NbIrCo2 [Amm2] by r2SCAN-L (remark: doubtful: it includes the strain energy of another functional's geometry) => formation energy -0.3 eV/atom
Y<sub>2</sub>Co<sub>5</sub>P<sub>2</sub> [P4/mmm], (001)-plane biaxial strain: -1.5% by HSE06 (remark: doubtful: the run may have ended in a false, metastable or unconverged electronic or spin state) => net magnetization 0.1 Bohr magnetons per atom
Pb<sub>5</sub>TeSe<sub>4</sub> [C2/m], at p = 3 GPa by PBEsol => cell volume per atom 28 Å³ per atom
MgZnGa<sub>2</sub>Al<sub>2</sub>O<sub>8</sub> [Imm2], (001)-plane biaxial strain: -0.5% by HSE06 => cell volume per atom 10 Å³ per atom
C<sub>3</sub>H<sub>5</sub>N<sub>9</sub> [P-1], at p = 3 GPa by HSE06+BSE => E<sub>b</sub> (lowest direct exciton) 1.034 eV, n<sub>BSE</sub>(589 nm) 1.860
In<sub>2</sub>CuMnS<sub>4</sub> [Amm2] by r²SCAN => formation energy -0.7 eV/atom
ZnSnSe [R3m] by SevenNet-0 (machine-learned potential) (remark: doubtful: it relaxed to a cell whose proportions differ from the given one's by over 8%) => formation energy -0.1 eV/atom
MgNi<sub>6</sub>Ga [P4/mmm] by PBEsol => net magnetization 0.3 Bohr magnetons per atom
Cd3Sn2Se2Te3 [C2/m], +1.5% biaxial strain in the (001) plane, other dimensions held by HSE06 => computed band-gap energy 0.0 eV
Cd<sub>2</sub>Mg<sub>6</sub>S<sub>5</sub>Te<sub>3</sub> [P3m1] by PBEsol => cell volume per atom 27 Å³ per atom
K<sub>2</sub>ZrTaC<sub>6</sub> [Fm-3m] by r²SCAN (remark: doubtful) => electronic DOS in a window of about ±0.2 eV centered on the Fermi energy 0.610 states/eV per atom
MgZr<sub>3</sub>N [Pm-3m] by PBEsol => bulk modulus B 136 GPa